{"formula": "monoclinic Na3FeF6", "sg": "P21/c", "xc": "r2SCAN+U", "theoretical band gap Eg [eV]": 4.04}
{"formula": "tetragonal SnReF8", "sg": "P4/mmm", "xc": "r²SCAN", "theoretical band gap Eg [eV]": 1.41}
{"formula": "Cs2HgNiCl6", "sg": "Fm-3m", "xc": "r2SCAN+rVV10", "theoretical band gap Eg [eV]": 0.91}
{"formula": "orthorhombic Ti4NiBe", "sg": "Cmmm", "xc": "r2SCAN+rVV10", "theoretical band gap Eg [eV]": 0.00}
{"formula": "trigonal CuMgI3", "sg": "P-3m1", "xc": "HSE", "theoretical band gap Eg [eV]": 3.11}
{"formula": "AgSbCl6", "sg": "R-3", "xc": "HSE", "theoretical band gap Eg [eV]": 2.15}
{"formula": "tetragonal Sr2VWO6", "sg": "I4/m", "xc": "r²SCAN", "theoretical band gap Eg [eV]": 0.00}
{"formula": "orthorhombic TlCa2SbTe4", "sg": "Cmmm", "xc": "r²SCAN", "theoretical band gap Eg [eV]": 0.66}
{"formula": "orthorhombic RbCu2I3", "sg": "Cmcm", "xc": "HSE", "theoretical band gap Eg [eV]": 3.51}
{"formula": "monoclinic CsPbO(CO3)", "sg": "Cm", "xc": "r2SCAN+rVV10", "theoretical band gap Eg [eV]": 1.82}
{"formula": "tetragonal CrNb2O6", "sg": "P42/mnm", "xc": "GGA-PBE", "theoretical band gap Eg [eV]": 0.15}
{"formula": "ZrI2", "sg": "R-3", "xc": "HSE", "theoretical band gap Eg [eV]": 0.80, "lab value": "ZrI2 (α (β-MoTe2 type), P21/m): band gap = 0.1 eV (approximate, electrical)"}
{"formula": "RbSb", "sg": "P21/c", "xc": "HSE", "theoretical band gap Eg [eV]": 1.20, "lab value": "RbSb (P212121): band gap = 0.88 eV"}
{"formula": "Cs2SnAs2", "sg": "Ibam", "xc": "r2SCAN+rVV10", "theoretical band gap Eg [eV]": 1.31}
{"formula": "orthorhombic ZnMn2O4", "sg": "Fddd", "xc": "r²SCAN", "theoretical band gap Eg [eV]": 1.25, "lab value": "ZnMn2O4 (spinel, I41/amd): band gap = 1.7 eV (p-type)"}
{"formula": "FeNF3", "sg": "P4/mmm", "xc": "r2SCAN+U", "theoretical band gap Eg [eV]": 3.67}